{"compound": "W3Ag", "space_group": "Pm-3m", "method": "r2SCAN", "enthalpy of formation [eV/atom]": 0.6}
{"compound": "CdZn3O4", "space_group": "P-43m", "method": "PBEsol", "enthalpy of formation [eV/atom]": -1.3}
{"compound": "HfTi2N3", "space_group": "I4/mmm", "method": "PBE", "remark": "doubtful: it includes the strain energy of another functional's geometry", "enthalpy of formation [eV/atom]": -1.8}
{"compound": "VWSi4", "space_group": "Cmmm", "method": "r2SCAN", "enthalpy of formation [eV/atom]": -0.4}
{"compound": "beta-lithium aluminide", "method": "PET-MAD-S 1.6 (machine-learned potential)", "enthalpy of formation [eV/atom]": -0.2, "lab value": "formation enthalpy = -13 kcal/mol (298 K)"}
{"compound": "TlInS2-III", "space_group": "P63/mmc", "method": "PBEsol", "enthalpy of formation [eV/atom]": -0.5}
{"compound": "CaSi2Ge2", "space_group": "P-3m1", "method": "MACE-MPA-0 (machine-learned potential)", "enthalpy of formation [eV/atom]": -0.1}
{"compound": "Nb3MoN4", "space_group": "P-6m2", "method": "PBEsol", "enthalpy of formation [eV/atom]": -1.1}